compound  space group  theory  lowest d-d exciton energy (BSE) [eV]
népouite (Ni₃Si₂O₅(OH)₄)  #157  the spin-polarised Bethe-Salpeter equation (on G0W0's levels from HSE06)  0.62
Al2VO4  Imma  the spin-polarised Bethe-Salpeter equation (on G0W0's levels from HSE06)  1.57
SrV4O9  P4/n  the spin-polarised Bethe-Salpeter equation (on G0W0's levels from HSE06)  1.44